Simulation summary

Within transition-state theory on r²SCAN+rVV10, a single Bi adatom at a close-packed step of Ag(100) (remark: this method missed its lab check on barriers) is found to have a single-path hop rate of a step-attached adatom along the step foot at 25 °C of 7.9e+06 s⁻¹, a single-path hop rate of a step-attached adatom along the step foot at 100 °C of 9.2e+07 s⁻¹, a single-path hop rate of a step-attached adatom along the step foot at 250 °C of 1.5e+09 s⁻¹ and a single-path hop rate of a step-attached adatom along the step foot at 400 °C of 7.1e+09 s⁻¹.